## CdZnSSe (space group Pmc21, No. 26)
r²SCAN results
unit cell dimension a: 4.021 Å
unit cell dimension b: 7.091 Å
lattice parameter c: 6.716 Å
crystallographic density Dx: 5.009 g/cc
average distance from each atom to its closest neighbor: 2.435 Å
smallest interatomic separation: 2.373 Å